DFT results

crystal, space group, theory, remark, result
trigonal Ti5Mn4, P-31m, r2SCAN, -, V/N 15.0 Å^3/atom
monoclinic Ga5Ge3, C2/m, r2SCAN, -, formation energy 0.04 eV per atom
monoclinic Re3Se4F(110), C2/m, r²SCAN+rVV10, -, ionization energy 6.04 eV
monoclinic Y2ZnRuO6, P2_1/c, r2SCAN, the magnetic order is undecided, magnetic moment per atom 0.00 Bohr magnetons per atom